r2SCAN meta-GGA run on Y3Os4Si12 (Cmce) finished: ρλ along the worst axis = 59.9 ×10⁻¹⁶ Ω m²
r2SCAN meta-GGA run on Cu2Au3Al (Cmmm) finished: ρλ along the worst axis = 10.1 ×10⁻¹⁶ Ω m²
r2SCAN meta-GGA run on La2ScPd3Al4 (P-4m2, No. 115) finished: ρλ along the worst axis = 61.2 ×10⁻¹⁶ Ω m²
r2SCAN meta-GGA run on NbNi2Rh6 (C2/m, No. 12) finished: ρλ along the worst axis = 11.3 ×10⁻¹⁶ Ω m², charge-current spin polarization Pj = -4 %
r2SCAN meta-GGA run on NbAu (P4/mmm, No. 123) finished: ρλ along the worst axis = 13.0 ×10⁻¹⁶ Ω m²
r2SCAN meta-GGA run on La2AuGa10 (I4/mmm, No. 139) finished: ρλ along the worst axis = 86.9 ×10⁻¹⁶ Ω m²
r2SCAN meta-GGA run on SrMgAgZn2 (Imm2, No. 44) finished: ρλ along the worst axis = 14.4 ×10⁻¹⁶ Ω m²
r2SCAN meta-GGA run on Sr4GeSi3 (Pmm2) finished: ρλ along the worst axis = 97.7 ×10⁻¹⁶ Ω m²